Computed values

(C2H6O2Se)(CH4O2Se) in P1 was studied in r²SCAN+D4, where its volume equals 10.2 Å3/atom.
Within r²SCAN+rVV10, HgMnBr4 in R-3m is found to have a calculated density of 5.68 g/cm^3, an energy above the convex hull of competing phases of 17 meV/atom and an atomisation energy per atom of 2.55 eV atom⁻¹.